DFT results

Calculations on 3C-SiC:NV⁻ (side Sn, back Sn, strain ε = (0%, +1%, −1%)) with VASP (PBE) yield a zero-field splitting D of 1730 MHz, a contact coupling a of ¹³C at C1 of 113 MHz and a dipolar coupling b of ¹³C at C1 of 16.5 MHz.